With LDA, we obtain for cubic CoAg3 (#221) (remark: doubtful: it includes the strain energy of another functional's geometry) a ΔH_mix from the Fm-3m end members Ag and Co of 386.9 meV atom⁻¹.